Bi2Sn2Te2S3 (space group P-3m1) was studied in r²SCAN+rVV10, where its density equals 6.53 g/cm³, its energy above competing phases equals 45 meV/atom and its cohesive energy equals 3.29 eV/atom.

Within DFT (r2SCAN), ordered Mg0.5Cd0.5PtO3 (space group R3) is found to have a density of 8.97 g/cm³, an energy above competing phases of 57 meV/atom and a cohesive energy of 4.34 eV/atom.

Within r²SCAN+U, Cr5V3O16 (space group C2) is found to have a density of 4.76 g/cm³, an energy above competing phases of 38 meV/atom and a states at Fermi level of 0.13 per eV per atom.

Within DFT (r2SCAN), Rb2Ni3Te4 (space group Fmmm) is found to have a density of 5.31 g/cm³, an energy above competing phases of 9 meV/atom and a cohesive energy of 3.26 eV/atom.

Within DFT (r2SCAN), Ti6PtGe (space group Pm-3) is found to have a density of 7.24 g/cm³, an energy above competing phases of 22 meV/atom, a cohesive energy of 5.28 eV/atom and a states at Fermi level of 1.02 per eV per atom.

Within DFT (r2SCAN), beta-CoGa is found to have a density of 9.17 g/cm³, an energy above competing phases of -23 meV/atom, a cohesive energy of 3.97 eV/atom and a states at Fermi level of 0.31 per eV per atom.

Within r²SCAN+rVV10, MoBrF2 (space group Immm) is found to have a density of 4.86 g/cm³, an energy above competing phases of 5 meV/atom and a cohesive energy of 4.30 eV/atom.

Within DFT-PBE, Lu3Rh2In4 (space group P-6) is found to have a density of 9.99 g/cm³, an energy above competing phases of -32 meV/atom, a cohesive energy of 4.32 eV/atom and a states at Fermi level of 0.58 per eV per atom.

MnGaN2 (space group I-42d) was studied in DFT (r2SCAN), where its density equals 5.53 g/cm³, its energy above competing phases equals 192 meV/atom, its cohesive energy equals 4.34 eV/atom and its states at Fermi level equals 0.14 per eV per atom.

Within r²SCAN+rVV10, AgRuF7 (space group P21/m) is found to have a density of 4.33 g/cm³, an energy above competing phases of 12 meV/atom and a cohesive energy of 3.54 eV/atom.

Within DFT-PBE, LaPdAsO (space group P4/nmm) is found to have a density of 7.37 g/cm³, a cohesive energy of 5.40 eV/atom and a states at Fermi level of 0.40 per eV per atom.

Within r²SCAN+rVV10, Cs2SrBr2Cl2 (space group I4/mmm) is found to have a density of 3.45 g/cm³ and a cohesive energy of 3.71 eV/atom.

TiMnOsSi (space group F-43m) was studied in DFT-PBE, where its density equals 10.25 g/cm³, its energy above competing phases equals 68 meV/atom, its cohesive energy equals 6.08 eV/atom and its states at Fermi level equals 0.74 per eV per atom.

Within DFT (r2SCAN), Cs3SnF5 (space group Cm) is found to have a density of 4.65 g/cm³, an energy above competing phases of 10 meV/atom and a cohesive energy of 3.85 eV/atom.

NdOs2P2 (space group I4/mmm) was studied in DFT (r2SCAN), where its density equals 11.33 g/cm³, its energy above competing phases equals 69 meV/atom and its states at Fermi level equals 0.37 per eV per atom.

Within DFT-PBE, K3NaSe (space group Pm-3m) is found to have a density of 1.38 g/cm³, a cohesive energy of 1.84 eV/atom and a states at Fermi level of 0.07 per eV per atom.

Within r²SCAN+rVV10, LiScBr4 (space group P2/c) is found to have a density of 3.91 g/cm³, an energy above competing phases of 31 meV/atom and a cohesive energy of 3.81 eV/atom.

Within DFT (r2SCAN), palladium phosphide sulfide (space group Cmc21) is found to have a density of 4.92 g/cm³, an energy above competing phases of 28 meV/atom and a cohesive energy of 3.96 eV/atom. Measurements on PdPS (PdPS type, Pbcn) find a density of 5.23 g/cm³ (298 K, X-ray density).

Within DFT (r2SCAN), Li2NiSi3 (space group P63/mmc) is found to have a density of 3.28 g/cm³, an energy above competing phases of -11 meV/atom, a cohesive energy of 3.98 eV/atom and a states at Fermi level of 0.13 per eV per atom.

NaCuMn3Se4 (space group Cm) was studied in DFT (r2SCAN), where its density equals 4.33 g/cm³ and its cohesive energy equals 3.62 eV/atom.

half-Heusler TiPtSn (space group F-43m) was studied in DFT (r2SCAN), where its density equals 10.14 g/cm³, its energy above competing phases equals -263 meV/atom and its cohesive energy equals 5.48 eV/atom.

Within DFT (r2SCAN), SrCaF4 (space group P4/nmm) is found to have a density of 3.95 g/cm³, an energy above competing phases of 40 meV/atom and a cohesive energy of 5.43 eV/atom.

Within r²SCAN+rVV10, LaIrSe3 (space group Pnma) is found to have a density of 8.54 g/cm³, an energy above competing phases of 19 meV/atom and a cohesive energy of 5.33 eV/atom.

Within r²SCAN+rVV10, rubidium tin tribromide (space group Pna21) is found to have a density of 4.10 g/cm³, an energy above competing phases of 23 meV/atom and a cohesive energy of 3.06 eV/atom.

manganous sulfide (space group P3m1) was studied in DFT (r2SCAN), where its density equals 3.39 g/cm³, its energy above competing phases equals -96 meV/atom and its cohesive energy equals 4.21 eV/atom. As measured, MnS (Fm-3m) has a density of 4 g/cm³ and a cohesive energy of 773 kJ/mol (heats of formation).

Within r²SCAN+U+rVV10, Rb2AgFeCl6 (space group C2/m) is found to have a density of 3.56 g/cm³ and an energy above competing phases of -23 meV/atom.

Within DFT (r2SCAN), Mg2Ni5CuB (space group I4/mmm) is found to have a density of 6.77 g/cm³, a cohesive energy of 4.29 eV/atom and a states at Fermi level of 0.18 per eV per atom.

NiPdP4 (space group P21/c) was studied in DFT (r2SCAN), where its density equals 5.04 g/cm³, its energy above competing phases equals 74 meV/atom and its cohesive energy equals 4.11 eV/atom.

Ti5Nb7Sn4 (space group P2) was studied in DFT-PBE, where its density equals 7.66 g/cm³, its energy above competing phases equals 2 meV/atom, its cohesive energy equals 5.72 eV/atom and its states at Fermi level equals 1.61 per eV per atom.

Within r²SCAN+rVV10, Ti4CBi2 (space group Pmma) is found to have a density of 8.22 g/cm³, a cohesive energy of 4.95 eV/atom and a states at Fermi level of 0.73 per eV per atom.

Within DFT (r2SCAN), UPtAs (space group P3m1) is found to have a density of 13.45 g/cm³, an energy above competing phases of -21 meV/atom, a cohesive energy of 5.69 eV/atom and a states at Fermi level of 0.77 per eV per atom.

Within DFT (r2SCAN), LiRhGeO4 (space group Imma) is found to have a density of 5.63 g/cm³, an energy above competing phases of -58 meV/atom and a cohesive energy of 4.86 eV/atom. Measurements on LiRhGeO4 (spinel) find a density of 5.55 g/cm³ (X-ray density).